A Zn atom (bonded to 4 O; 3.81 Å from the defect) at interstitial H (charge -1; as a hydroxyl; nearest metals Zn at 2.2 Å, Zn at 2.3 Å, Ga at 2.4 Å, In at 2.7 Å and In at 3.0 Å) in amorphous InGaZnO4 was studied in DFT (r2SCAN) (remark: such values missed their lab check; a learned potential made the glass; it may ionize in a larger cell; metals trap two of the electrons, and in HSE06 such forms are almost never as stable as charge +1; includes a lasting rearrangement of the glass), where its ⁶⁷Zn quadrupole coupling constant (C_Q) equals -20.3 MHz and its EFG asymmetry parameter η equals 0.27.